DFT results

## O_i in amorphous InGaZnO4 generated with a cooling rate of 270 K/ps, at a site where it rests at charge 0 as a peroxide ion, with O bonded to Zn at 2.00 Å, In at 2.09 Å, and O bonded to In at 2.12 Å, Zn at 2.27 Å, Zn at 2.32 Å, Fermi level at the conduction band minimum, against ½O2
HSE results
remark: a learned potential made the glass; not checked against measurements, and a related check on crystals missed; a single hole may be bound too weakly; one site in one model; includes a lasting rearrangement of the glass
E_form, charge state -1: -0.55 eV

## amorphous In-Zn oxide (In:Zn = 1:2), In atom (bonded to 5 O; 3.26 Å from the defect) at interstitial H (charge -1; as H on metal; nearest metals Zn at 1.6 Å, In at 2.0 Å, Zn at 2.3 Å, Zn at 2.8 Å and In at 3.3 Å)
LAK on r2SCAN geometries results
remark: such values missed their lab check, which had only other elements; a learned potential made the glass; usually not the lowest form at this charge
¹¹⁵In quadrupolar coupling constant C_Q: 94 MHz

## a-Al2O3 with an areal fluorine density of 7.2×10¹⁴ cm⁻², reaction Al(CH3)2* + F* → Al vacancy + AlF(CH3)2(g) at a top Al atom (originally bonded to 2 O and 2 F), periodic surface cell, 1.11 nm² in area
RPBE//r2SCAN+rVV10 results
remark: not checked against measurements; a state may be metastable; one patch of a glass that a learned potential made; the surface is metastable, as it has a lower form
energy to desorb the etch product: 1.31 eV

## CCCCC on Al/Co-terminated CoAl(110)
rev-vdW-DF2 results
remark: this method missed its lab check
E_f (vs. CH4(g), H2(g)): 8.32 eV

## the gas-phase dissociative ionization e⁻ + Mo(NtBu)(OH) → Mo(OH) + NtBu⁺ (rearranged) + 2 e⁻
PBE0-D3(BJ)//ωB97X-D3(BJ) results
remark: not checked against measurements
thermodynamic threshold energy at 0 K: 10.63 eV

## a-TiO2 slab with 4.1 surface OH per nm², reaction O-[C4H12NSi]* + Ti(NMe2)4 → O-Ti(NMe2)3* + [C4H12NSi]NMe2* (Ti(NMe2)4 = tetrakis(dimethylamido)titanium) at a full inhibitor layer of bis(dimethylamino)dimethylsilane (bound by SiMe2(NMe2)2 + H* → SiC4H12N* + C2H7N; 2.0 per nm²), 1.46 nm² of surface per supercell
HSE06-D3(BJ)//r2SCAN+rVV10 results
remark: not checked against measurements; one patch of a glass that a learned potential made
final-state energy with products adsorbed, relative to reactants at infinite separation: -0.41 eV

## zinc-blende GaAs, N_As-V_Ga complex, charge -1, spin 1, about Cs symmetry, nucleus: As with 4 Ga at 2.45 to 2.47 Å, 4.06 Å from the atom with the most spin, mean of 2 alike
HSE results
remark: the isotropic part lacks core polarization; in a test radical the isotropic part was over 25% off the all-electron value
⁷⁵As hyperfine principal component A_1 (ordered by increasing magnitude): 0.46 MHz
principal HFCC A(⁷⁵As), intermediate in magnitude: 0.78 MHz
⁷⁵As principal hyperfine coupling constant of largest magnitude: 23.6 MHz

## Fe-substituted Pbca ZrO2 (antipolar orthorhombic), Fe/(all cations) = 18.8%, compensating O vacancy site fraction = 4.69%, relaxed lattice parameters and positions (zero stress), one Zr26Fe6O61 SQS, no configurational averaging
HSE06 on r2SCAN+rVV10 geometries results
remark: not checked against measurements
total energy difference with respect to the polar Pca2_1 polymorph: -4.4 meV per formula unit

## reaction Al(CH3)* + H* → Al* + CH4* on Al-terminated γ-TiAl(110)
harmonic transition-state theory on rev-vdW-DF2 results
remark: this method missed its lab check on barriers
base-10 logarithm of the per-site forward rate constant in s⁻¹ at 200 °C and unit coverages: -11.0
base-10 logarithm of the per-site forward rate constant in s⁻¹ at 300 °C and unit coverages: -6.9
base-10 logarithm of the per-site forward rate constant in s⁻¹ at 400 °C and unit coverages: -3.9
log10 k_b (s⁻¹ per site, unit coverages) at 300 °C: 0.2

## bare (0001) face of ruthenium, reaction C3H7O* → C3H6O + H* at a full inhibitor layer of isopropanol (bound by iPrOH → C3H7O* + ½ H2; 3.8 per nm²), 1.57 nm² of surface per supercell
transition-state theory on optB88-vdW//r2SCAN+rVV10 results
remark: r2SCAN+rVV10 missed its lab check on layers' densities and losses
E_A (Arrhenius) for volatile product desorption at 250 °C: 0.78 eV
log10(k_des/s⁻¹) of the gaseous product at 250 °C: 9.9

## reaction MoO2Br2(g) + 3/2 N2H4(g) → Mo(s) + 3/2 N2(g) + 2 HBr(g) + 2 H2O(g)
r2SCAN+rVV10//rev-vdW-DF2 results
remark: this method missed its lab check, putting depositions too far uphill
ΔE_rxn (electronic): 0.37 eV
reaction Gibbs energy at 200 °C with all gaseous species at partial pressures of 1 bar: -1.94 eV
reaction Gibbs energy at 300 °C with all gaseous species at partial pressures of 1 bar: -2.35 eV
reaction Gibbs energy at 400 °C with all gaseous species at partial pressures of 1 bar: -2.75 eV

## bond scission of adsorbed SiF2CH3 that gives CH3* and SiF2* on the Si-terminated (10-12) surface of NbSi2
optB88-vdW//rev-vdW-DF2 results
remark: the same calculation in rev-vdW-DF2 missed its lab check
E_TS − E_IS, with the adsorbed reactant as initial state: 0.96 eV

## Ca and Ti co-doped wurtzite GaN (4.17% and 4.17% of cation sites, respectively), zero pressure, one Ga44Ca2Ti2N48 SQS, single-domain state
DFT-LDA results
remark: not checked against measurements
C11: 335 GPa
C12: 139 GPa
C13: 109 GPa
C33: 357 GPa
C44: 87 GPa

## cubic C in Fd-3m, Ti replacing C at the coherent twin interface with (111) twin plane, charge state 0
PBEsol on r2SCAN geometries results
remark: not checked against measurements
segregation energy at the site closest to the fault plane (negative = bound): -0.153 eV
ΔE_seg (most favorable site near the fault, negative = segregation favored): -0.455 eV

## ligand dissociation step AlH2(acac)(ad) → AlH2(ad) + acac(ad) on the Al/Rh-terminated (110) face of RhAl, acac: acetylacetonate
RPBE//rev-vdW-DF2 results
remark: this method puts whole depositions too far uphill
reaction energy relative to isolated adsorbed species, without coadsorbate interactions: 2.36 eV

## NiCl2(10-14) plus one NiCl2 unit, reaction Ni(CO)2* + 2 Cl* → NiCl2(CO)2(g) at the added Ni atom (originally bonded to 4 Cl), periodic surface cell, 1.44 nm² in area
r2SCAN+rVV10 results
remark: not checked against measurements
energy to desorb the etch product: 1.43 eV